vdW-DF-C09 run on Sn2Si2S4TeSe3, nanosheet finished: theoretical Eg = 0.00 eV